Simulation summary

At the SOGGA11 level, a neutral Sc vacancy (site 1 of 2) in Sc3NbPd12 (P4/mmm) (32-atom cell) shows a density of states within about 0.4 eV of the Fermi level of 0.630 states/eV per atom.
At the TM level, Bi₂Rh₂Sr(0 1 0) surface (P2₁/m, no. 11) (thickness t = 9.5 Å) (remark: doubtful: the cells may differ in a second way, such as a distortion that only some of them made, so their differences needn't come from the stated change) shows a work function of 3.79 eV.
According to r²SCAN-L, TiCo₆Si₄ (P-6m2, no. 187) has a density of states within about 0.4 eV of the Fermi level of 0.760 states/eV per atom.
According to GGA-PBEsol, Fe₃Ti₂Sb₂ (R3m, no. 160) (remark: without LO-TO splitting) has a top optical phonon of 298 cm⁻¹.